Simulation summary

## MgBeO₂ in P3m1, +0.5% [1-100] uniaxial strain
PBEsol results
remark: without LO-TO splitting
highest optical phonon frequency at Γ: 842 1/cm

## Sr₂TiCrO₆ in P4/mmm
HSE06 results
magnetic moment per atom: 0.20 μ_B/atom

## Hf2TiVN4 in Cmmm
LDA results
magnetic moment per atom: 0.09 μ_B/atom

## YScAlInN₄ in Cm
PET-MAD-S 1.6 (machine-learned potential) results
V/N: 12.0 Å³ per atom